DFT results

PBEsol predicts that Si: silicon with 1 B and 2 P added, and 2 Si removed, in charge state +1, structure 191b1f has an energy referenced to the starting point of -1.42 eV.